Simulation summary

At the r²SCAN shifted to the HSE06 gap level, TbHo2TmN4 in P2/m shows a refractive index at long wavelengths of 3.06, an electronic permittivity of 9.39, a refractive index at 589 nm of 2.93, a birefringence at long wavelengths of 0.003, a birefringence at 589 nm of 0.012 and an onset of direct absorption at 1 per μm of 1.21 eV. According to r²SCAN+rVV10, GdFeCl in P-3m1 has a site moments (Gd) of 7.20 μB and a site moments (Fe) of -1.88 μB.